Calculated properties

| crystal | symmetry | system | theory | remark | surface energy [J/m2] | experiment |
|---|---|---|---|---|---|---|
| (11-20) Ti4GaAlN2 surface | P-6m2 | 7.4 Å film | r²SCAN+D3(BJ)-ATM+SOC | doubtful: it includes the strain energy of another functional's geometry | 2.6 | - |
| (1 1 0) Mn2AlSi surface | P4/mmm | 4.1 Å film | LDA | doubtful: it includes the strain energy of another functional's geometry | 2.0 | - |
| Li2SrGeS4 | I-42m | (100) surface, 13.0 Å film | PBEsol | - | 0.5 | - |
| (1 1 0) LaYPt2 surface | Amm2 | 10.2 Å film | PET-OMat-S (machine-learned potential) | - | 0.8 | - |
| (1 1 0) Hf6N5 surface | C2/m | 9.1 Å film | SOGGA | doubtful: it includes the strain energy of another functional's geometry | 2.7 | - |
| (1 1 0) TiPt2CuAl2 surface | P2/m | 7.5 Å film | PET-OMat-S (machine-learned potential) | - | 1.0 | - |
| (10-10) sodium bismuthide surface | P-3c1 | 13.5 Å film | HSE06 | - | 0.4 | - |
| Al | Fm-3m | (001) surface, 10.0 Å film | r2SCAN | - | 1.1 | Al (fcc, Fm-3m): mean surface energy = 1.169 J/m² (polycrystal, ultrasonic measurement) |
| (1 1 0) Ta5Rh4Pt surface | P4/mmm | 6.0 Å film | PET-OMat-S (machine-learned potential) | - | 2.5 | - |
| (1 1 0) Cs2NaTiCl6 surface | Fm-3m | 10.9 Å film | PET-OMat-S (machine-learned potential) | - | 0.2 | - |
| (1 0 0) Mn3B4 surface | Immm | 5.8 Å film | HSE06 | doubtful: it includes the strain energy of another functional's geometry | 2.8 | - |
| (11-20) lanthanum fluoride selenide surface | P6_3/mmc | 4.2 Å film | PBEsol | - | 0.6 | - |
| NbP2 | C2/m | (010) surface, 6.5 Å film | r2SCAN | - | 1.9 | - |
| Ca3HfZr2N6 | C2/m | (100) surface, 14.1 Å film | HSE06 | - | 1.0 | - |
| Rh4PtAl5 | P4/mmm | (110) surface, 4.2 Å film | PET-OMat-S (machine-learned potential) | - | 1.7 | - |
| (1 0 1) NaPoSe2 surface | I4_1/amd | 10.7 Å film | r2SCAN | - | 0.2 | - |
| (10-10) Au2Cu3InSn6 surface | P-3m1 | 3.7 Å film | WC | doubtful: it includes the strain energy of another functional's geometry | 0.6 | - |
| (1 0 0) Ag5Se2S surface | Imm2 | 8.8 Å film | PET-OMAD-S (machine-learned potential) | doubtful: the cells may differ in a second way, such as a distortion that only some of them made, so their differences needn't come from the stated change | 0.2 | - |
| (10-10) ScHf2N3 surface | P-3m1 | 13.7 Å film | HSE06 | doubtful: it includes the strain energy of another functional's geometry | 3.0 | - |
| (1 0 0) BaMn2Bi2 surface | I4/mmm | 9.1 Å film | PBEsol | not the ground state | 0.7 | - |
| (1 1 0) AuZn2Ga surface | P4/mmm | 4.9 Å film | LDA | doubtful: it includes the strain energy of another functional's geometry | 0.7 | - |
| Ir4Rh5 | I4/mmm | (110) surface, 11.4 Å film | PET-OMat-S (machine-learned potential) | - | 2.8 | - |
| (0 1 0) Ag2SiSeTe2 surface | Cmc2_1 | 11.1 Å film | r2SCAN | - | 0.2 | - |
| AgAlSe2 | R-3m | (11-20) surface, 7.4 Å film | PBEsol | - | 0.3 | - |
| (1 1 0) chalcopyrite GaAlAs2 surface | - | 14.0 Å film | r2SCAN | - | 0.8 | - |
| (0 0 1) LiCaAs surface | P4/nmm | 13.7 Å film | HSE06 | - | 0.6 | - |
| (1 1 0) ScZrRuGa surface | P4mm | 9.2 Å film | rev-vdW-DF2 | doubtful: it includes the strain energy of another functional's geometry | 1.8 | - |
| (0 0 1) Cu4Al surface | P2_1/m | 12.7 Å film | HSE06 | doubtful: it includes the strain energy of another functional's geometry | 1.6 | - |
| potassium tetrachloroferrate(III) | P2_1/c | (0 0 1) surface, 9.7 Å film | MACE-MPA-0 (machine-learned potential) | - | 0.0 | - |
| (0 1 0) Ru3CuAl6 surface | Amm2 | 6.5 Å film | PBEsol | - | 1.8 | - |
| (10-11) RuPt surface | R-3m | 7.0 Å film | r2SCAN | - | 2.4 | - |
| (0 1 0) Sc3Hf2ZrN6 surface | C2/m | 9.5 Å film | PBEsol | - | 3.2 | - |